Simulation summary

According to r2SCAN, B2Be7C3 in R3m has a magnetic moment of 0.00 Bohr magnetons per atom.
At the r2SCAN level, AgNa7Pd4Te8 in Pmn2_1 shows a magnetic moment of 0.00 Bohr magnetons per atom.
At the r²SCAN+rVV10 level, PbSe4Sr3 in Pm-3m shows a calculated density of 5.43 g/cm^3, an E_hull (compound itself excluded from the hull) of -1 meV atom⁻¹ and a cohesive energy (E_coh) of 4.43 eV atom⁻¹.
At the PBEsol level, the (11-22) facet of Co3Sc2Si in P6_3/mmc (spin-unpolarized) shows a workfunction of 3.95 eV.